cleavage of iodine from surface-bound SiI3OH, with SiI2OH and I both staying adsorbed, on tetragonal WSi2(112) terminated by silicon
functional: r²SCAN+rVV10//rev-vdW-DF2
remark: the same calculation in rev-vdW-DF2 missed its lab check
barrier height from the adsorbed reactant to the transition state: 0.31 eV
saddle-point energy with respect to the gaseous reactant: -0.58 eV

a free-standing (011) film of 8 cation layers cut from polar orthorhombic (Pca21) Hf0.5Zr0.5O2, polar axis c, Hf and Zr in alternate planes, with 3 H2O taken up on each face and 1 × (H⁺ taken off on the positive face and H⁺ added on the negative face) per 37 Å² cell
functional: PBEsol on r²SCAN+rVV10 geometries
remark: not checked against measurements; sensitive to the arrangement of H
E_vac(P+ face) − E_vac(P− face): 0.76 eV

bare Cu(111), Hf atom (bonded to 4 Cl, and to 4 Cu of the surface) of intact adsorbed HfCl4, coverage 1.14 per nm²
functional: PBEsol ΔSCF on r²SCAN+rVV10 geometries
remark: its lab check passed, but had no case like this; its calibration, in a metal, may not carry over; less sure for a transition metal in a compound
EB(Hf 4f7/2) (EF = 0, calibrated to one experimental line): 15.75 eV

gas-phase electron-impact dissociative ionization Mg(NH2) + e⁻ → NH2⁺ + Mg + 2e⁻
functional: B2GP-PLYP-D3(BJ)//ωB97X-D3(BJ)
remark: not checked against measurements
minimum energy thermochemically required for the reaction at 0 K: 13.02 eV

otherwise clean Si(001)-2×1, reaction SiHCl* → Si* + HCl(g) (elimination from an adsorbed fragment; the group's Cl leaves with one of its own H atoms) bridging neighbouring atoms of two dimers in one row (Si and Si), 2.36 nm² cell
functional: r²SCAN+rVV10
remark: a state with two lone dangling bonds may have a lower, spin-polarized form
change in zero-point energy on reaction to the separated products: -0.08 eV

the first intermediate in the aqueous cleavage of the Si-Ge bond of SiH(GeH3)(SiH3)-GeH3 (a cluster model of SiGe) by water, 3 further explicit waters, in pure water, associative path; at this point: adduct
functional: B3LYP-D4/C-PCM
distance between the central Si and the leaving Ge: 2.951 Å
d(Si–O) of the new bond: 1.756 Å
angle of the new bond relative to the bond to the leaving group: 170 deg

amorphous In-Ga-Zn oxide (In:Ga:Zn = 2:1:3), O atom (of a hydroxyl; neighbours Zn at 1.98 Å (which has 4 O), Zn at 2.00 Å (4 O), Zn at 2.09 Å (4 O); H at 1.022 Å; 1.02 Å from the defect) at interstitial H (charge +1; as a hydroxyl; nearest metals Zn at 2.3 Å, Zn at 2.3 Å, Zn at 2.7 Å, Zn at 2.7 Å and Ga at 2.8 Å)
functional: r2SCAN meta-GGA
remark: such values missed their lab check; a learned potential made the glass
¹⁷O QCC (C_Q): -2.87 MHz
EFG tensor asymmetry: 0.86

CaPdPb in P-62m, r2SCAN structure
functional: r²SCAN + Boltzmann transport with a constant mean free path
remark: this method missed its lab check
apparent charge-carrier density from the modulus of the mean Hall constant at 295 K: 1.36 ×10²² cm⁻³
Hall mobility per nm of mean free path at 295 K: 2.23 cm²/Vs

gaseous (SiCl3)2O, name: hexachlorodisiloxane
functional: ωB97M-V without VV10//ωB97X-D3(BJ)
dipole moment μ: 0.02 D
α_iso (static, electronic): 18.6 Å^3

TiC in No. 225, C lattice sites left vacant at random, C-site fraction 24%, overall site fraction 12.0/100
functional: DFT (PBEsol)
shortest C–C distance: 2.98 Å
minimum C–Ti nearest-neighbor distance: 2.02 Å
shortest Ti–Ti distance: 2.86 Å

amorphous indium gallium zinc oxide with an atomic ratio of In:Ga:Zn = 4:2:3, Ga atom (bonded to 5 O at 1.85 to 2.23 Å), pristine structure from quench run 6
functional: r2SCAN meta-GGA
remark: such values missed their lab check; a learned potential made the glass; the sign means little, as η is near 1
quadrupole interaction constant C_Q of the ⁷¹Ga nucleus: 10.2 MHz
EFG tensor asymmetry: 0.90

m-HfO2, Pd_Hf defect, charge 0, atom: O with 3 Hf at 2.06 to 2.11 Å, 2.8 Å from the defect
functional: HSE06 ΔSCF on r²SCAN geometries
remark: such values missed their lab check
O 1s binding energy shift with respect to the corresponding site in the pristine bulk: -0.75 eV
O 1s core-level binding energy shift relative to the average over O sites in the perfect crystal: -0.49 eV

alpha-quartz SiO2 in No. 154, V_Si-V_O pair, spin-polarized, total moment 1 μB at charge state -1 and 0 μB at charge state -2
functional: HISS
remark: it has rearranged away from the named sites; such values missed their lab check
vertical optical emission energy, conduction band to defect, charge -1 before capture: 2.70 eV
vertical photoionisation energy for electron release from charge state -2: 5.60 eV
Eem for hole capture at q = -2 (vertical, if radiative): 3.37 eV
vertical photoionization energy for hole emission from charge state -1: 6.27 eV

the gas-phase reaction SnCl4 + NH3 → SnCl3(NH2) + HCl
functional: transition-state theory on ωB97M-V//PBE0-D3(BJ)
remark: not checked against measurements; the saddle lies below the separated products; the barrier from the reactants' complex may be much higher
base-10 logarithm of the per-molecule reaction rate in s⁻¹ at 200 °C and p(co-reactant) = 100 Pa: -3.8
base-10 logarithm of the per-molecule reaction rate in s⁻¹ at 300 °C and p(co-reactant) = 100 Pa: -2.6
base-10 logarithm of the per-molecule reaction rate in s⁻¹ at 400 °C and p(co-reactant) = 100 Pa: -1.7

gas-phase reaction SiCl3(CH2CH2CH3) + Si(OSiH3)3 → SiCl2(CH2CH2CH3) + SiCl(OSiH3)3, second reactant: a molecular model of an E′ centre, which is a threefold Si with an unpaired electron; surface modeled: silica
functional: ωB97X-D3(BJ)
ΔS of reaction at 1 bar and 298 K: 5.5 J/(mol K)
ΔZPE_rxn: 1.5 kJ mol⁻¹

beta-Si3N4, Ir_i defect, most stable geometry for each charge state
functional: DD-r²SCAN
remark: not checked against measurements
minimum principal component of the elastic dipole tensor, charge state -1, Fermi level at the valence band maximum (positive for expansion): -5.9 eV
intermediate principal component of the defect elastic dipole in charge state -1, Fermi energy at the valence-band maximum, positive for a defect that expands the host: 13.4 eV
largest elastic dipole eigenvalue at charge -1, Fermi energy at the valence-band maximum (positive if the lattice expands): 16.7 eV

Ag in No. 225, F_i diffusion, exposed to HF and H2 at 1 bar each, extrapolated from infinite dilution, ignoring compound formation
functional: PBEsol + harmonic transition-state theory on rescaled r²SCAN geometries and vibrations
remark: not checked against measurements
log10 P (permeability in atoms/m/s, T = 100 °C): -15.0
log10 P (permeability in atoms/m/s, T = 400 °C): -0.3
log10 P (permeability in atoms/m/s, T = 800 °C): 6.6

gas-phase reaction La(iBu)3 → LaH(iBu)2 + Me2C=CH2
functional: ωB97M(2)//PBE0-D3(BJ)
remark: not checked against measurements; the saddle lies below the separated products
ΔH^‡(298 K), single step: 71.2 kJ mol⁻¹

the gas-phase ion-pair formation e⁻ + Mo(NtBu)(OH) → Mo(OH)⁻ + NtBu⁺ (rearranged) + e⁻
functional: ωB97M-V//ωB97X-D3(BJ)
remark: not checked against measurements
minimum energy thermochemically required for the reaction at 0 K: 10.00 eV

Nb3Si in No. 82, structure optimized with r2SCAN
functional: r²SCAN + spin-orbit coupling + Boltzmann transport with a constant mean free path
remark: the same calculation in r2SCAN missed its lab check; a component's sign depends on the scattering that is assumed
ordinary Hall effect (OHE) coefficient in a weak a-axis magnetic field at 295 K (negative for electrons): -0.405 ×10⁻¹⁰ m³/C
low-field ordinary Hall coefficient RH at 295 K for B ∥ c: -1.25 ×10⁻¹⁰ m³/C
ordinary Hall coefficient R0 in the weak-field limit at 295 K, averaged over directions (negative for electron-like carriers): -0.686 ×10⁻¹⁰ m³/C

gaseous ZnI, name: zinc monoiodide
functional: r²SCAN-D4//ωB97X-D3(BJ)
remark: not checked against measurements; probably a little low, as the bonds to iodine come out too short
vertical EA: 1.89 eV
vertical detachment energy (VDE) of the anion: 2.56 eV

transition state of the gas-phase abstraction Ru(cymene)(tmm) + OH → Ru(cyclo[C(CH(CH3)2)CHCHC(CH2)CHCH])(tmm) + H2O, doublet path; cymene: p-cymene, tmm: trimethylenemethane
functional: ωB97X-D3(BJ)
length of the breaking C–H bond: 1.41 Å
C-H Mayer bond order (breaking bond): 0.52
bond-forming O···H distance: 1.24 Å
Mayer bond order of the forming O-H bond: 0.44

gas-phase dissociative ionization e⁻ + HfMeF → HfMe⁺ + F + 2 e⁻
functional: r²SCAN-D4//ωB97X-D3(BJ)
remark: not checked against measurements; the spin-orbit correction may lower a closed shell slightly too much
minimum energy thermochemically required for the reaction at 0 K: 13.25 eV

solid Zr(C8H13O3)2(OiPr)2 (C8H13O3 has SMILES CC([O-])=CC(=O)OC(C)(C)C), crystalline molecular solid, C2/c, 2 formula units per primitive unit cell, crystallographic disorder removed in the model
functional: rev-vdW-DF2
density ρ: 1.293 g/cm³
lattice parameter (unique axis): 15.172 Å